Simulation summary

Calculations on cubic K2BiNbO6 (space group #225) with GGA-PBE yield a modulus of rigidity (Hill average) of 92.05 GPa, an E_VRH of 223.9 GPa, an elastic constant C11 of 300.6 GPa, an elastic constant C12 of 46.79 GPa, an elastic constant C44 of 74.08 GPa and a Hill-averaged Poisson ratio of 0.216.
With MACE-MPA-0+D3(BJ) (machine-learned potential), we obtain for trigonal TiSn2S5Se (space group #156) a modulus of rigidity (Hill average) of 22.79 GPa, an E_VRH of 56.75 GPa, an elastic constant C11 of 128.8 GPa, an elastic constant C12 of 40.98 GPa, an elastic constant C13 of 10.42 GPa and an elastic constant C33 of 33.59 GPa.
With PET-OMAD-S (machine-learned potential), we obtain for Cd3PSb (space group Cmme) a modulus of rigidity (Hill average) of 7.28 GPa and an E_VRH of 20.58 GPa.
Calculations on tetragonal Pt2Co3Ni3 (space group #99) with SevenNet-l3i5 (machine-learned potential) yield a modulus of rigidity (Hill average) of 92.52 GPa, an E_VRH of 245.9 GPa, an elastic constant C11 of 319.6 GPa, an elastic constant C12 of 211.1 GPa, an elastic constant C13 of 200.6 GPa and an elastic constant C33 of 298.5 GPa.
With GFN1-xTB (tight binding), we obtain for tetragonal ZrSi5N8 (space group #82) a modulus of rigidity (Hill average) of 59.34 GPa, an E_VRH of 161.6 GPa, an elastic constant C11 of 249.4 GPa, an elastic constant C12 of 183.9 GPa and an elastic constant C13 of 160.9 GPa.
With Stillinger-Weber (force field), we obtain for trigonal ordered Cd0.5Zn0.5Te (space group #156) a modulus of rigidity (Hill average) of 20.41 GPa, an E_VRH of 53.69 GPa, an elastic constant C11 of 83.26 GPa, an elastic constant C12 of 37.08 GPa, an elastic constant C13 of 30.83 GPa and an elastic constant C33 of 73.91 GPa.
With SevenNet-0 (machine-learned potential), we obtain for orthorhombic Sr2Ca2Sb2O (space group #44) a modulus of rigidity (Hill average) of 16.22 GPa and an E_VRH of 42.66 GPa.
Calculations on monoclinic VZrTi2N4 (space group #12) with SevenNet-l3i5 (machine-learned potential) yield a modulus of rigidity (Hill average) of 129.0 GPa, an E_VRH of 333.4 GPa, a Hill-averaged Poisson ratio of 0.292, a vL (polycrystal) of 8.511 km/s, a polycrystalline transverse sound velocity of 4.613 km/s and a Debye temperature from elastic constants of 709.8 K.
Calculations on InGa3Al2P6 (space group R3) with PET-MAD-S 1.6+D3(BJ) (machine-learned potential) yield a modulus of rigidity (Hill average) of 45.48 GPa, an E_VRH of 114.7 GPa, an elastic constant C11 of 145.3 GPa, an elastic constant C12 of 53.67 GPa, an elastic constant C13 of 36.63 GPa and an elastic constant C33 of 175.3 GPa.
Experimentally, NbB2 (P6/mmm) has a Young's modulus of 630 GPa. With PET-MAD-S 1.6 (machine-learned potential), we obtain for AlB2-type NbB2 (space group P6/mmm) a modulus of rigidity (Hill average) of 161.5 GPa, an E_VRH of 381.0 GPa, an elastic constant C11 of 430.4 GPa, an elastic constant C12 of 72.88 GPa, an elastic constant C13 of 127.6 GPa and an elastic constant C33 of 282.4 GPa.
Calculations on PdAu7 (space group Fm-3m) with PET-OMat-S (machine-learned potential) yield a modulus of rigidity (Hill average) of 14.46 GPa, an E_VRH of 41.95 GPa, an elastic constant C11 of 150.7 GPa, an elastic constant C12 of 135.0 GPa, an elastic constant C44 of 21.73 GPa and a Hill-averaged Poisson ratio of 0.450.
Calculations on monoclinic ordered Sc0.75Al0.25N (space group #6) with SevenNet-l3i5 (machine-learned potential) yield a modulus of rigidity (Hill average) of 58.12 GPa, an E_VRH of 153.7 GPa, a Hill-averaged Poisson ratio of 0.323, a vL (polycrystal) of 7.912 km/s, a polycrystalline transverse sound velocity of 4.049 km/s and a Debye temperature from elastic constants of 577.9 K.
Calculations on NaCl-type SrTe with GGA-PBEsol yield a modulus of rigidity (Hill average) of 21.94 GPa, an E_VRH of 54.66 GPa, an elastic constant C11 of 86.64 GPa, an elastic constant C12 of 10.43 GPa and an elastic constant C44 of 14.90 GPa.
Experimentally, CuCl (F-43m) has a shear modulus of 8.9 GPa and a Young's modulus of 24.8 GPa. With SevenNet-l3i5 (machine-learned potential), we obtain for wurtzite CuCl a modulus of rigidity (Hill average) of 9.80 GPa, an E_VRH of 27.62 GPa, an elastic constant C11 of 64.18 GPa, an elastic constant C12 of 46.13 GPa, an elastic constant C13 of 41.04 GPa and an elastic constant C33 of 71.44 GPa.
Calculations on monoclinic ZrMo5N6 (space group #12) with PET-OMAD-S (machine-learned potential) yield a modulus of rigidity (Hill average) of 185.5 GPa, an E_VRH of 466.8 GPa, a Hill-averaged Poisson ratio of 0.258, a vL (polycrystal) of 7.980 km/s, a polycrystalline transverse sound velocity of 4.555 km/s and a Debye temperature from elastic constants of 696.3 K.
Calculations on monoclinic BiNbI8 (space group #12) with PET-OMat-S+D3(BJ) (machine-learned potential) yield a modulus of rigidity (Hill average) of 6.61 GPa and an E_VRH of 16.97 GPa.
With MACE-MPA-0 (machine-learned potential), we obtain for trigonal InAsO4 (space group #152) a modulus of rigidity (Hill average) of 12.66 GPa, an E_VRH of 31.19 GPa, an elastic constant C11 of 30.39 GPa, an elastic constant C12 of 10.46 GPa, an elastic constant C13 of 12.14 GPa and an elastic constant C33 of 49.25 GPa.
Experimentally, InN (P63mc) has a Vickers hardness of 11.2 GPa. With PET-OMAD-S+D3(BJ) (machine-learned potential), we obtain for zinc-blende InN a modulus of rigidity (Hill average) of 50.96 GPa, an E_VRH of 136.1 GPa, an energy difference ΔE with respect to the wurtzite phase of 8.74 meV/atom, a Hill-averaged Poisson ratio of 0.335, an empirically estimated Vickers hardness of 7.695 GPa and a vL (polycrystal) of 5.412 km/s.
Calculations on PtIrSi2 (space group P21/m) with SevenNet-l3i5 (machine-learned potential) yield a modulus of rigidity (Hill average) of 34.24 GPa and an E_VRH of 96.52 GPa.
With EAM (force field), we obtain for Co2NiCu (space group P-6m2) a modulus of rigidity (Hill average) of 65.94 GPa, an E_VRH of 173.6 GPa, an elastic constant C11 of 262.8 GPa, an elastic constant C12 of 135.2 GPa, an elastic constant C13 of 85.30 GPa and an elastic constant C33 of 282.8 GPa.
When LiGaO2 (Pna21) is measured, the transverse speed of sound is 3500 m/s (orthorhombic, class 2mm, piezoelectrically stiffened shear mode v4D). Calculations on β-LiGaO2 with GGA-PBEsol yield a modulus of rigidity (Hill average) of 46.66 GPa, an E_VRH of 119.5 GPa, a Hill-averaged Poisson ratio of 0.280, a vL (polycrystal) of 6.038 km/s and a polycrystalline transverse sound velocity of 3.338 km/s.
When TiO2 (P42/mnm) is measured, the Poisson's ratio is 0.28 (296 K, purity 99.6%, sample density 4.01 g/cm3). When TiO2 (phase not stated) is measured, the shear modulus is 113 GPa (polycrystal, 298 K) and the Debye temperature is 758 K (approximate). When TiO2 (rutile, P42/mnm) is measured, the longitudinal speed of sound is 9.2 km/s (single crystal, 298 K, Hill average from single-crystal constants, Brillouin scattering) and the transverse speed of sound is 5.04 km/s (isotropic polycrystalline average). When TiO2 (tetragonal) is measured, the Young's modulus is 283 GPa. With rigid-ion Morse (force field), we obtain for brookite TiO2 (space group #61) a modulus of rigidity (Hill average) of 110.0 GPa, an E_VRH of 280.7 GPa, a Hill-averaged Poisson ratio of 0.276, a vL (polycrystal) of 9.328 km/s, a polycrystalline transverse sound velocity of 5.185 km/s and a Debye temperature from elastic constants of 777.6 K.
Calculations on CaMgNb2P4 (space group P4/mmm) with MACE-MPA-0 (machine-learned potential) yield a modulus of rigidity (Hill average) of 52.88 GPa, an E_VRH of 132.8 GPa, an elastic constant C11 of 204.4 GPa, an elastic constant C12 of 28.40 GPa, an elastic constant C13 of 25.46 GPa and an elastic constant C33 of 248.7 GPa.
Calculations on trigonal CuZn5O6 (space group #156) with SevenNet-0 (machine-learned potential) yield a modulus of rigidity (Hill average) of 33.00 GPa, an E_VRH of 91.32 GPa, an elastic constant C11 of 179.2 GPa, an elastic constant C12 of 118.8 GPa, an elastic constant C13 of 97.34 GPa and an elastic constant C33 of 191.0 GPa.
Calculations on trigonal TlAlPAs (space group #156) with PET-OMAD-S (machine-learned potential) yield a modulus of rigidity (Hill average) of 28.37 GPa, an E_VRH of 73.51 GPa, an elastic constant C11 of 99.95 GPa, an elastic constant C12 of 45.71 GPa, an elastic constant C13 of 31.09 GPa and an elastic constant C33 of 124.2 GPa.
Calculations on hexagonal Ge3P4 (space group #176) with GGA-PBE yield a modulus of rigidity (Hill average) of 17.82 GPa, an E_VRH of 47.65 GPa, an elastic constant C11 of 69.73 GPa, an elastic constant C12 of 36.72 GPa, an elastic constant C13 of 33.51 GPa and an elastic constant C33 of 95.18 GPa.
With r²SCAN, we obtain for trigonal ordered Mg0.5Zn0.5O (space group #156) a modulus of rigidity (Hill average) of 46.34 GPa, an E_VRH of 124.9 GPa, an elastic constant C11 of 207.7 GPa, an elastic constant C12 of 116.1 GPa and an elastic constant C13 of 102.0 GPa.
Calculations on SiSn (space group F-43m) with r²SCAN yield a modulus of rigidity (Hill average) of 42.23 GPa, an E_VRH of 103.7 GPa, an energy difference ΔE with respect to the P3m1 phase of -0.64 meV/atom, a Hill-averaged Poisson ratio of 0.228 and an empirically estimated Vickers hardness of 6.377 GPa.
Calculations on tetragonal Li2ZrWO6 (space group #83) with MACE-MPA-0 (machine-learned potential) yield a modulus of rigidity (Hill average) of 72.05 GPa, an E_VRH of 182.0 GPa, an elastic constant C11 of 191.2 GPa, an elastic constant C12 of 100.4 GPa, an elastic constant C13 of 49.07 GPa and an elastic constant C33 of 402.4 GPa.
With PET-OMat-S (machine-learned potential), we obtain for GaAl2As3 (space group Imm2) a modulus of rigidity (Hill average) of 39.75 GPa and an E_VRH of 98.84 GPa.
With PET-OMat-S+D3(BJ) (machine-learned potential), we obtain for rhombohedral ordered GaTe0.5Se0.5 (space group #160) a modulus of rigidity (Hill average) of 18.04 GPa, an E_VRH of 44.50 GPa, an elastic constant C11 of 79.03 GPa, an elastic constant C12 of 21.39 GPa, an elastic constant C13 of 11.19 GPa and an elastic constant C33 of 32.20 GPa.
Calculations on tetragonal SrPbHf2O6 (space group #123) with MACE-MPA-0 (machine-learned potential) yield a modulus of rigidity (Hill average) of 90.25 GPa, an E_VRH of 229.7 GPa, an elastic constant C11 of 324.8 GPa, an elastic constant C12 of 92.88 GPa, an elastic constant C13 of 89.63 GPa and an elastic constant C33 of 320.0 GPa.